Simulation summary

HfS₂(110) surface (I4̄2d), 5.8 Å thick film by DFT (PBEsol) (remark: doubtful: it includes the strain energy of another functional's geometry) → surface energy 0.00 J/m2
TiHfGe₂Si₂ (F222) by PW91 → density of states within about 0.4 eV of the Fermi level 0.353 states/eV per atom